Simulation summary

Formula	System	Method	Remark	Result
gas-phase reaction Ti(N(CH3)2)4 → Ti(N(CH3)2)3 + N(CH3)2	-	PBE0-D3(BJ)	not checked against measurements	ΔH<sub>r</sub>(T = 298 K) 316.2 kJ/mol; ΔS<sub>reaction</sub> (T = 298 K, P = 1 bar) 189 J/(mol K)
gas-phase reaction IrCp(CO)2 → Ir(CO)2 + Cp	-	r2SCAN+rVV10//PBE0-D3(BJ)	not checked against measurements; spin-orbit coupling is treated only roughly	ΔH<sub>r</sub>(T = 298 K) 392.6 kJ/mol
gas-phase silylation SiH(N(CH3)2)3 + SiH4 → CH3N(CH3)SiH(SiH3)N(CH3)CH3 + HN(CH3)2	-	PBE0-D3(BJ)//ωB97X-D3(BJ)	not checked against measurements	ΔH<sub>r</sub>(T = 298 K) 68.7 kJ/mol
gas-phase reaction Si(CH3)3(N(CH3)2) → Si(CH3)3(N(CH2)(CH3)) + H	-	r2SCAN-D4//PBE0-D3(BJ)	not checked against measurements	ΔH<sub>r</sub>(T = 298 K) 358.7 kJ/mol
gas-phase reaction SiCl3(CH2CH2CH3) + B(OH)(OSiH3)2 → SiCl2(CH2CH2CH3)(OB(OSiH3)2) + HCl	second reactant: a molecular model of boron's hydroxyl; surface modeled: silica	PW6B95-D3(BJ)//ωB97X-D3(BJ)	not checked against measurements	ΔH<sub>r</sub>(T = 298 K) -17.8 kJ/mol
gas-phase reaction W(O)Et4 → W(O)HEt3 + C2H4	-	CCSD(T)//PBE0-D3(BJ)	not checked against measurements	298 K reaction enthalpy 80.2 kJ/mol
the gas-phase protolysis Cu(Me-amd) + HI → CuI + HMe-amd	HMe-amd: N,N'-dimethylacetamidine, Me-amd: N,N'-dimethylacetamidinate	ωB97M-V//ωB97X-D3(BJ)	this method missed its lab check on transition metals' reaction enthalpies	ΔH<sub>r</sub>(T = 298 K) -119.0 kJ/mol; Gibbs free energy of the products relative to the reactants at 100 °C and 1 bar -124.1 kJ/mol; Gibbs free energy of the products relative to the reactants at 200 °C and 1 bar -125.7 kJ/mol; Gibbs free energy of the products relative to the reactants at 300 °C and 1 bar -127.3 kJ/mol; Gibbs free energy of the products relative to the reactants at 400 °C and 1 bar -128.8 kJ/mol
gas-phase reaction P(NMe2)3 → PH(NMe2)2 + MeN=CH2	-	ωB97M-V//PBE0-D3(BJ)	not checked against measurements	298 K reaction enthalpy 116.4 kJ/mol; free energy change ΔG for the reaction at 298 K, 1 bar 62 kJ/mol; free energy change ΔG for the reaction at 500 K, 1 bar 25 kJ/mol; free energy change ΔG for the reaction at 700 K, 1 bar -12 kJ/mol
gas-phase reaction Sn(iPr)(NMe2)3 → SnH(iPr)(NMe2)2 + MeN=CH2	-	CCSD(T)//PBE0-D3(BJ)	not checked against measurements	298 K reaction enthalpy 101.8 kJ/mol
gas-phase reaction SnMe3(vinyl) → SnHMe3 + C2H2	-	CCSD(T)//PBE0-D3(BJ)	not checked against measurements	298 K reaction enthalpy 155.4 kJ/mol
the gas-phase oxidative addition CuCl + SiH2Cl2 → CuH(SiHCl2)Cl	-	ωB97M-V//ωB97X-D3(BJ)	this method missed its lab check on transition metals' reaction enthalpies; a species has a lower, rearranged form; the path may end in a higher isomer of the product; a species is a high-lying triplet, not what would really form	ΔH<sub>r</sub>(T = 298 K) 211.2 kJ/mol; Gibbs free energy of the products relative to the reactants at 100 °C and 1 bar 251.5 kJ/mol; Gibbs free energy of the products relative to the reactants at 200 °C and 1 bar 263.2 kJ/mol; Gibbs free energy of the products relative to the reactants at 300 °C and 1 bar 274.9 kJ/mol; Gibbs free energy of the products relative to the reactants at 400 °C and 1 bar 286.5 kJ/mol
the gas-phase reaction Zn(OMe)2 → ZnH(OMe) + HCHO	-	CCSD(T)//PBE0-D3(BJ)	not checked against measurements	298 K reaction enthalpy 101.2 kJ/mol
the gas-phase insertion YCl3 + SiH2 → Y(SiH2Cl)Cl2	-	ωB97M-V//ωB97X-D3(BJ)	this method missed its lab check on transition metals' reaction enthalpies; the bond is only partly broken in the product	ΔH<sub>r</sub>(T = 298 K) -154.7 kJ/mol; Gibbs free energy of the products relative to the reactants at 100 °C and 1 bar -99.3 kJ/mol; Gibbs free energy of the products relative to the reactants at 200 °C and 1 bar -84.1 kJ/mol; Gibbs free energy of the products relative to the reactants at 300 °C and 1 bar -69.1 kJ/mol; Gibbs free energy of the products relative to the reactants at 400 °C and 1 bar -54.2 kJ/mol
gas-phase reaction TiCl3(NEt2) → TiHCl3 + EtN=CHMe	-	r2SCAN-D4//PBE0-D3(BJ)	not checked against measurements	298 K reaction enthalpy 226.1 kJ/mol
gas-phase reaction Al(CH3CH(CH2)CH3)2(EtCp) → Al(CH3CH(CH2)CH3)(EtCp)(CH3) + CH3CHCH2	-	ωB97M(2)//PBE0-D3(BJ)	not checked against measurements	ΔH<sub>r</sub>(T = 298 K) 83.7 kJ/mol
the gas-phase reaction BH2(tBu) → BH3 + Me2C=CH2	-	PBE0-D3(BJ)	not checked against measurements	298 K reaction enthalpy 124.3 kJ/mol; entropy of reaction, ΔS<sub>rxn</sub> (T = 298 K, P = 1 bar) 144 J/(mol K)
gas-phase reaction RhF3 → RhF2 + F	-	ωB97M-V//PBE0-D3(BJ)	not checked against measurements; unsure, as CCSD(T) disagrees	ΔH<sub>r</sub>(T = 298 K) 234.0 kJ/mol
abstraction reaction MoF<sub>5</sub> + SiH<sub>3</sub> → MoF<sub>4</sub> + SiH<sub>3</sub>F in the gas phase	-	PW6B95-D3(BJ)//ωB97X-D3(BJ)	the same calculation in ωB97M-V missed its lab check on transition metals' reaction enthalpies	ΔH<sub>r</sub>(T = 298 K) -238.9 kJ/mol
the gas-phase abstraction RuCl2(CO)3 + H → RuCl(CO)3 + HCl	-	PW6B95-D3(BJ)//ωB97X-D3(BJ)	the same calculation in ωB97M-V missed its lab check on transition metals' reaction enthalpies	ΔH<sub>r</sub>(T = 298 K) -139.9 kJ/mol
the gas-phase oxidative addition Co(CH2CHCH2)(CO)2 + SiH4 → CoH(CH2CHCH2)(SiH3)(CO)2	-	ωB97M-V//ωB97X-D3(BJ)	this method missed its lab check on transition metals' reaction enthalpies; the bond is only partly broken in the product	ΔH<sub>r</sub>(T = 298 K) -29.8 kJ/mol; Gibbs free energy of the products relative to the reactants at 100 °C and 1 bar 25.3 kJ/mol; Gibbs free energy of the products relative to the reactants at 200 °C and 1 bar 40.2 kJ/mol; Gibbs free energy of the products relative to the reactants at 300 °C and 1 bar 55.0 kJ/mol; Gibbs free energy of the products relative to the reactants at 400 °C and 1 bar 69.6 kJ/mol
gas-phase oxidative addition Ru(PhEt) + H2 → RuH2(PhEt)	PhEt: ethylbenzene	r2SCAN-D4//ωB97X-D3(BJ) (ωB97X-V for some structures)	the same calculation in ωB97M-V missed its lab check on transition metals' reaction enthalpies	ΔH<sub>r</sub>(T = 298 K) -154.8 kJ/mol
gas-phase reaction cyclo[CH2CH2CH2CH2CH2CH2] → cyclo[CH2CH2CH2CH2CH2CH] + H	-	PBE0-D3(BJ)	-	ΔH<sub>r</sub>(T = 298 K) 395.0 kJ/mol; ΔS<sub>reaction</sub> (T = 298 K, P = 1 bar) 141 J/(mol K)
gas-phase reaction WO2(OtBu)2 → WO2(OH)(OtBu) + Me2C=CH2	-	r2SCAN-D4//PBE0-D3(BJ)	not checked against measurements	298 K reaction enthalpy 81.6 kJ/mol
gas-phase reaction Rh2Cl2(PF3)4 → Rh2Cl2(PF3)3 + PF3	-	optB88-vdW//PBE0-D3(BJ)	not checked against measurements	ΔH<sub>r</sub>(T = 298 K) 194.9 kJ/mol